{"compound": "SnPbS₂", "system": "(101̄0)-cut slab, around 8 Å thick, {211} surface in the parent cubic setting, substitutional Hg on the outermost Pb sites", "method": "N12-SX", "theoretical direct gap E_g,dir [eV]": 0.782}
{"compound": "monoclinic ordered YAgTe₁.₅S₀.₅", "space_group": "Cm, No. 8", "method": "DFT-r2SCAN", "K_0 [GPa]": 51}